Simulation summary

PBEsol on HSE06 geometries run on wurtzite GaN in P63mc, Ir on Ga's site, charge -1, spin 3/2, about C3v symmetry, nucleus: Ga with 4 N at 1.91 to 1.95 Å, 3.25 Å from the atom with the most spin, mean of 3 alike finished: ⁶⁹Ga quadrupolar coupling constant C_Q = -9.82 MHz, spin-up minus spin-down electron count in the atom's Voronoi cell = 0.013 electrons
HSE06 run on beta-Ga2O3 in C2/m, Li on Ga's site next to N on O's site, charge +2, spin 1/2, on the Ga site with 4 O at a mean 1.84 Å and the O site with 3 Ga at a mean 1.87 Å, about C1 symmetry, nucleus: Ga with 6 O at 1.91 to 2.17 Å, 3.03 Å from the atom with the most spin finished: ⁶⁹Ga quadrupolar coupling constant C_Q = -15.8 MHz, electric field gradient asymmetry parameter = 0.64, spin-up minus spin-down electron count in the atom's Voronoi cell = 0.008 electrons, site-projected net spin of s character (PAW sphere) = 0.002 electrons, p-orbital spin population in the atom's PAW sphere = 0.004 electrons, integrated d spin density inside the atomic PAW sphere = 0.003 electrons